{"compound": "Ge2 Si1", "space_group": "P-62m, hexagonal", "method": "MS-B86bl", "mean atomic volume [Å^3/atom]": 17.7}